PBEsol gives PbNiCu2S4 in I-4, no. 82 (+1.6% [001] uniaxial strain, lateral dimensions fixed) a ⟨d_NN⟩ of 2.261 Å, a shortest S nearest-neighbour distance of 2.179 Å and a d_max from S to its first coordination shell of 2.277 Å.
PBEsol predicts that Ge2TeSe in R3m, no. 160 (-3% equibiaxial strain in (0001), other strain components zero) has a ⟨d_NN⟩ of 2.712 Å, a shortest Ge nearest-neighbour distance of 2.645 Å and a d_max from Ge to its first coordination shell of 3.022 Å.
PBEsol predicts that SnGe2SiO8 in C2/m, no. 12 (+1% [001] uniaxial strain, lateral dimensions fixed) has a ⟨d_NN⟩ of 1.850 Å, a shortest O nearest-neighbour distance of 1.778 Å and a d_max from O to its first coordination shell of 2.044 Å.
PBEsol predicts that MoTaN2 in P-3m1, no. 164 (+1.6% equibiaxial strain in (10-10), other strain components zero) has a ⟨d_NN⟩ of 2.205 Å, a shortest Ta nearest-neighbour distance of 2.218 Å and a d_max from Ta to its first coordination shell of 2.223 Å.
PBE predicts that a sheet of Zr2S2SeTe (on the lattice of Mo2S2SeTe) has a ⟨d_NN⟩ of 2.590 Å, a thickness t measured between outermost atomic centres of 3.887 Å and a mean distance d_avg of the 6 nearest atoms from the Zr site of 2.666 Å.
PBEsol gives Sb2WO6 in Aea2, no. 41 (+4.5% equibiaxial strain in (010), other strain components zero) a ⟨d_NN⟩ of 1.928 Å, a shortest Sb nearest-neighbour distance of 2.035 Å and a d_max from Sb to its first coordination shell of 2.810 Å.
PBE gives Zr2Hf3N5 in R-3m, no. 166 (+3% [010] uniaxial strain, lateral dimensions fixed) a ⟨d_NN⟩ of 2.265 Å, a shortest Hf nearest-neighbour distance of 2.246 Å and a d_max from Hf to its first coordination shell of 2.312 Å.
PBE gives Hf3SrBa2O9 in P4mm, no. 99 (in the Ba2SrTi3O9 lattice) a ⟨d_NN⟩ of 2.163 Å and an average Hf-site bond length (first coordination sphere) of 2.002 Å.
PBEsol predicts that Ir3Mo3Ge2Si in P-6, no. 174 (in the Mo3Co3Ge2Si lattice) has a ⟨d_NN⟩ of 2.354 Å and a mean distance d_avg of the 12 nearest atoms from the Ir site of 2.633 Å.
PBEsol gives Al2Sc3N5 in C2/m, no. 12 (-4.5% equibiaxial strain in (100), other strain components zero) a ⟨d_NN⟩ of 2.053 Å, a shortest Al nearest-neighbour distance of 2.007 Å and a d_max from Al to its first coordination shell of 2.099 Å.
PBE predicts that copper antimony disulphide (CuSbS2) in R3m, no. 160 (in the CuSbSe2 lattice) has a ⟨d_NN⟩ of 2.521 Å and an average S-site bond length (first coordination sphere) of 2.470 Å.
PBE gives Pb2SeS in P4/mmm, no. 123 (+2.4% [001] uniaxial strain, lateral dimensions fixed) a ⟨d_NN⟩ of 3.060 Å, a shortest S nearest-neighbour distance of 3.060 Å and a d_max from S to its first coordination shell of 3.130 Å.
PBEsol gives In2PAs in P-4m2 (+4.5% shear strain between [110] and [001]) a ⟨d_NN⟩ of 2.565 Å, a shortest As nearest-neighbour distance of 2.607 Å and a d_max from As to its first coordination shell of 2.633 Å.
PBEsol predicts that a two-dimensional structure of Ti3S4Se2 has a ⟨d_NN⟩ of 2.420 Å, a thickness t measured between outermost atomic centres of 3.228 Å, a unit-cell parameter a of 3.383 Å, a unit cell dimension b of 17.62 Å and a mean distance d_avg of the 6 nearest atoms from the Ti site of 2.448 Å.
PBE gives Ge3Si3N8 in P-6, no. 174 (+2.4% equibiaxial strain in (11-20), other strain components zero) a ⟨d_NN⟩ of 1.806 Å, a shortest Ge nearest-neighbour distance of 1.873 Å and a d_max from Ge to its first coordination shell of 1.908 Å.
PBEsol predicts that CaMoO3 in Cmcm (-4.5% biaxial strain in the (001) plane, other dimensions held) has a ⟨d_NN⟩ of 2.036 Å, a shortest Ca nearest-neighbour distance of 2.284 Å and a d_max from Ca to its first coordination shell of 2.470 Å.
PBEsol predicts that NiAl2 in I4/mmm (+1% biaxial strain in the (001) plane, other dimensions held) has a ⟨d_NN⟩ of 2.539 Å, a shortest Al nearest-neighbour distance of 2.521 Å and a d_max from Al to its first coordination shell of 2.731 Å.
PBEsol predicts that a two-dimensional structure of SnHfSe4 (+0.5% equibiaxial in-plane strain) has a ⟨d_NN⟩ of 2.679 Å, a thickness t measured between outermost atomic centres of 3.165 Å, a shortest Hf nearest-neighbour distance of 2.666 Å and a d_max from Hf to its first coordination shell of 2.689 Å.
PBEsol gives BST 50/50 (BaSrTi2O6) in Fm-3m, no. 225 (+1.5% equibiaxial strain in (111), other strain components zero) a ⟨d_NN⟩ of 2.153 Å, a shortest Sr nearest-neighbour distance of 2.802 Å and a d_max from Sr to its first coordination shell of 2.830 Å.
PBEsol predicts that AlScLu2O6 in R-3, no. 148 ([1-100], [0001] shear strain component = +2.25%) has a ⟨d_NN⟩ of 1.977 Å, a shortest O nearest-neighbour distance of 1.892 Å and a d_max from O to its first coordination shell of 2.402 Å.
PBEsol predicts that SnGe3O8 in P2, no. 3 (+2% [001] uniaxial strain, lateral dimensions fixed) has a ⟨d_NN⟩ of 1.901 Å, a shortest O nearest-neighbour distance of 1.871 Å and a d_max from O to its first coordination shell of 2.100 Å.
PBEsol gives a two-dimensional structure of gallium(II) telluride (GaTe) (in the GaSe lattice) a ⟨d_NN⟩ of 2.507 Å, a thickness t measured between outermost atomic centres of 5.263 Å and a mean distance d_avg of the 3 nearest atoms from the Te site of 2.591 Å.
PBE gives Cu2Co in P-3m1, no. 164 (in the PtCu2 lattice) a ⟨d_NN⟩ of 2.620 Å and a mean distance d_avg of the 12 nearest atoms from the Co site of 2.663 Å.
PBEsol predicts that Sn4S2SeTe in Cmmm, no. 65 (in the Pb4S2SeTe lattice) has a ⟨d_NN⟩ of 3.013 Å and a mean distance d_avg of the 6 nearest atoms from the Sn site of 3.046 Å.